Simulation summary

| Crystal | System | Method | Remark | Result |
|---|---|---|---|---|
| amorphous In-Ga oxide (In:Ga = 2:1) | O atom (bonded to 3 In and 1 Ga at 1.90 to 2.43 Å), defect-free, quenched sample 1 | r2SCAN | such values missed their lab check; a learned potential made the glass | ¹⁷O quadrupole coupling C_Q (eQV_zz/h) -3.09 MHz; asymmetry parameter η of the electric field gradient tensor 0.86 |
| gas-phase bond fission of RhH(CO)₂ yielding Rh(CO)₂ + H | - | PBE0-D3(BJ)//ωB97X-D3(BJ) | not checked against measurements | BDE(0 K) 2.78 eV |
| single Si atom adsorbed on monolayer 1T-HfS₂ | - | transition-state theory on PBEsol with r²SCAN+rVV10's prefactor | the same calculation in r2SCAN+rVV10 missed its lab check on barriers | rate constant k_hop(25 °C) per path, easiest direction 930 s⁻¹; rate constant k_hop(100 °C) per path, easiest direction 87000 s⁻¹; rate constant k_hop(250 °C) per path, easiest direction 1.6e+07 s⁻¹; rate constant k_hop(400 °C) per path, easiest direction 2.8e+08 s⁻¹ |
| a-InGaZnO₄ at a low density of 4.75 g/cm³ | O atom (neighbours In at 2.09 Å (which has 5 O), In at 2.14 Å (5 O), In at 2.22 Å (5 O), In at 2.32 Å (5 O); 2.66 Å from the defect) at an O vacancy (charge +2; the missing O was bonded to 3 In; nearest metals In at 2.3 Å, In at 2.5 Å, In at 2.7 Å, Ga at 3.2 Å and Ga at 3.6 Å) | HSE06 ΔSCF on r²SCAN geometries | not checked against measurements; a learned potential made the glass; without the cell's charged background, about 0.2 eV higher per unit of positive charge | XPS chemical shift ΔEb of the O 1s level relative to its mean in the defect-free film 0.64 eV |
| reaction step Ta(NH₂)Br₃(ad) → Ta(HBr)(NH)Br₂(ad) over ε-TaN(101̄1) with nitrogen termination | - | RPBE//rev-vdW-DF2 | only an estimate, as no saddle converged | barrier height from the adsorbed reactant to the transition state 1.68 eV |
| oxygen vacancy near the a-SiO₂/a-InGaZnO₄ interface (model 2) | interface 2, depth 3.0 Å into a-SiO₂, first shell of 2 Si, Fermi energy at the a-InGaZnO₄ VBM, molecular O₂ as reference | HSE06 | one site in one model; not checked against measurements | E_f (q = +2) -0.32 eV; E_f (q = +1) 3.34 eV |
| anatase cell of 16 TiO₂ units in which yttrium replaces 1 of the titanium atoms and fluorine replaces 1 of the oxygen atoms | most stable configuration found, fully relaxed, Pm symmetry, ideal anatase axes, a ≤ b | r²SCAN+rVV10 | not checked against measurements; includes local shifts around the defects | average Ti polar off-centering along a 0.000 Å; average polar displacement of Ti along b 0.007 Å; mean polar displacement Δ_Ti along c 0.022 Å |
| CrB-type HfAl | DFT-r2SCAN optimised structure, a0 < c0 < b0 | LAK | - | vF (Fermi-surface average) 6.27 ×10⁵ m/s |
| t-phase Hf₀.₅Zr₀.₅O₂ (P42/nmc) with 6.25% La (cation-site basis) and 1.56% compensating O vacancies (O-site basis) | epitaxial constraint: polar phase (111), biaxial strain +3%, orientation of lowest energy for this phase, 1 SQS, Hf₁₅Zr₁₅La₂O₆₃ | r²SCAN+rVV10 | the tetragonal cell is distorted, and is tetragonal only on average | O effective coordination number 3.3; average bond length lav of O 2.155 Å |
| SiHCl₃/β-Ga₂O₃(010) (clean surface) | coverage 0.73 per nm², reacted: split into SiHCl2 (on Ga and O) and Cl (on Ga), 1 Si-Cl bond opened | rev-vdW-DF2//r²SCAN+rVV10 | not checked against measurements; the surface is metastable, as it has a lower form; other products may be lower | reactive adsorption energy E_ads vs. gas-phase adsorbate (more negative = stronger binding) -2.89 eV |
| CH₃CH₂CH₃ on Si-terminated RhSi(011) in the MnP structure, indexed with b < a < c | - | r²SCAN+rVV10//rev-vdW-DF2 | the same calculation in rev-vdW-DF2 missed its lab check | adsorption energy ΔE_ads (exothermic negative) -0.41 eV; formation energy referenced to gas-phase CH₄ and H₂ 1.10 eV |
| silicon | Yᵢ defect, charge +2, spin 1/2, about C3v symmetry, nucleus: Si with 4 Si at 2.31 to 2.54 Å and 1 Y at 2.55 Å, 2.55 Å from the atom with the most spin | DD-PBE0 on HSE06 geometries | the isotropic part lacks core polarization | ²⁹Si isotropic hyperfine coupling constant -101 MHz; anisotropic part b of the silicon-29 hyperfine interaction (where A∥ = a + 2b) -3.16 MHz |